{"formula": "TaTi5Rh2", "sg": "P-4m2", "xc": "PBEsol", "volume [Å³/atom]": 15.5}